Calculated properties

r2SCAN+D4 predicts that monoclinic Sc₂SbS₃Br₃ (P2₁/m) has a net spin moment of 0.00 μ_B/atom.
DFT-r2SCAN predicts that Ti2NiAl3 (P63/mmc) has a net spin moment of 0.42 μ_B/atom.
r2SCAN0 predicts that cubic lithium chloride (Pa3̄) has a net spin moment of 0.00 μ_B/atom.
DFT-r2SCAN predicts that hexagonal LiTl₃Mo₂O₈ (P6₃mc) has a net spin moment of 0.00 μ_B/atom.
DFT-PBE predicts that hexagonal ZrIrSn (P6̄2m) has a net spin moment of 0.00 μ_B/atom.
DFT-HSE06 gives hollandite TiO2 (I4/m) a net spin moment of 0.00 μ_B/atom.
r2SCAN+rVV10 predicts that rhombohedral silicon phosphide (R3̄m) has a net spin moment of 0.00 μ_B/atom.
r2SCAN+rVV10 predicts that LiTl3Cl4 (I-43m) has a net spin moment of 0.00 μ_B/atom.
DFT-PBE predicts that cubic TiV₂Al (Fm3̄m) has a net spin moment of 0.00 μ_B/atom.
Measurements on CoPt (tetragonal, P4/mmm) find a saturation moment per atom of 1.18 μB (low temperature). DFT-r2SCAN gives Bh-ordered CoPt a net spin moment of 1.18 μ_B/atom.
r2SCAN+U predicts that orthorhombic NaCaCrO₃ (Fddd) (remark: the magnetic order is undecided) has a net spin moment of 0.50 μ_B/atom.
DFT-r2SCAN predicts that orthorhombic PaPt₂Ga (Pnma) has a net spin moment of 0.00 μ_B/atom.
r2SCAN+rVV10 predicts that La3CI6 (P-1) has a net spin moment of 0.00 μ_B/atom.
DFT-PBEsol gives CoOsIr (P3m1) a net spin moment of 0.03 μ_B/atom.
DFT-HSE06 gives TlTaB2O6 (Pmn21) a net spin moment of 0.00 μ_B/atom.
DFT-r2SCAN gives Ti3AuC2 (P63/mmc) a net spin moment of 0.00 μ_B/atom.